1. Pu$_{2}$O$_{3}$ (space group P$\bar{3}$m1), +2.4% [11$\bar{2}$0] uniaxial strain: DFT (PBEsol) mean transverse normal strain -0.947 %
2. KNaPH (space group P3m1), +3% uniaxial strain along [11-20]: HSE06 hybrid DFT mean transverse normal strain -0.532 %
3. Cd$_{3}$BeS$_{4}$ (space group I$\bar{4}$2m), +2% [110] uniaxial strain: HSE06 hybrid DFT mean transverse normal strain -0.657 %
4. Al$_{6}$InP$_{7}$ (space group R3m), -2% [11$\bar{2}$0] uniaxial strain: HSE06 hybrid DFT mean transverse normal strain 0.499 %
5. HTT NiLa$_{2}$O$_{4}$, +3% [001] uniaxial strain: r2SCAN meta-GGA (remark: not the ground state) mean transverse normal strain -0.951 %
6. Ru$_{8}$Ta (space group I4/mmm), +1% [001] uniaxial strain: r2SCAN meta-GGA mean transverse normal strain -0.329 %
7. In$_{5}$N$_{4}$P (space group R3m), +2% [11$\bar{2}$0] uniaxial strain: r2SCAN meta-GGA mean transverse normal strain -0.650 %
8. GaNbZr (space group I4/mmm), +2% [110] uniaxial strain: r2SCAN meta-GGA mean transverse normal strain -0.347 %